DFT results

formula  system  functional  remark  result
first transition state in the aqueous cleavage of the Sn-O bond of SnF3-OSi(OH)3 (a cluster model of a silicate of Sn) by F⁻  3 further explicit waters, etchant at 1 mol/L, a path on which the metal first binds the new group; at this point: Sn-F forms and 2 H transfers  B3LYP-D4/C-PCM  -  Sn-O distance (bond to the leaving group) 1.979 Å; magnitude of the imaginary frequency 96 cm-1; Sn-F distance (forming bond) 3.118 Å; angle between the forming bond and the bond to the leaving group 71 degrees
the first transition state in the aqueous cleavage of the Sn-O bond of Sn(CH3)(OH)2-OSn(OH)2CH3 (a cluster model of a tin-oxo resist) by acetic acid  3 further explicit waters, etchant at 1 mol/L, a path on which the metal first binds the new group; at this point: Sn-O forms and H transfer  B3LYP-D4/C-PCM  the vibrations don't confirm a saddle  Sn-O distance (bond to the leaving group) 2.015 Å; magnitude of the imaginary frequency 16 cm-1; Sn-O distance (forming bond) 3.457 Å; angle between the forming bond and the bond to the leaving group 70 degrees